Simulation summary

* UCdO$_4$ (Cmmm, #65), (010) surface, t$_{film}$ = 3.5 Å: GGA-PBEsol electron affinity (EA) 4.6 eV
* ScGaO$_3$ (C2/c, #15), (001) surface, t$_{film}$ = 7.9 Å: r²SCAN electron affinity (EA) 2.9 eV
* Cd$_2$SeTe (Pmn2$_1$, #31), (100) surface, t$_{film}$ = 8.9 Å: TPSS electron affinity (EA) 4.0 eV
* ScIn4N5 (Cm), (010) surface, 3.5 Å film: HISS electron affinity (EA) 3.1 eV
* Tl2HSBr, (100) film, about 12 Å thick (on the ordered crystal's own axes), with Cs for the outermost Tl: DFT-LDA electron affinity (EA) 2.5 eV
* K$_2$Li$_3$Br$_5$ (C2/m, #12), (010) surface, t$_{film}$ = 4.2 Å: HISS electron affinity (EA) 1.7 eV
* IrSbTe (P213), (001) surface, 9.6 Å film: HSE electron affinity (EA) 4.5 eV
* Li2PdI6, potassium-for-lithium substitution in a sheet, 1 of 8 replaced: HSE electron affinity (EA) 5.3 eV
* SiGe (P2$_1$/m, #11), (010) surface, 3.9 Å film with H-terminated surfaces: DFT-LDA electron affinity (EA) 3.1 eV
* MgCdZn$_2$Te$_4$ (R3m, #160), (11$\bar{2}$0) surface, t$_{film}$ = 11.0 Å: HSE electron affinity (EA) 3.3 eV
* MgRuO$_4$ (P2/c, #13), (001) surface, t$_{film}$ = 5.0 Å: HSE03 electron affinity (EA) 5.7 eV
* HfSnPtSe$_6$, neutral hafnium-on-tin antisite defect (HfSn) in a sheet, 36-atom supercell: r²SCAN electron affinity (EA) 4.9 eV
* InGa$_3$Al$_2$N$_6$ (C2, #5), (100) surface, t$_{film}$ = 14.4 Å: r2SCAN+D3(BJ) electron affinity (EA) 3.9 eV
* HgGa2Se2 (C2/m), (010) surface, 5.6 Å film: GGA-PBEsol electron affinity (EA) 4.4 eV
* CaPb$_2$Te$_3$, (010) thin film, approximately 10 Å thick, with Ba on the outermost Ca sites: SCAN+rVV10 electron affinity (EA) 3.1 eV
* CsCdAs (P4/nmm), (100) surface, 9.2 Å film: r²SCAN electron affinity (EA) 2.2 eV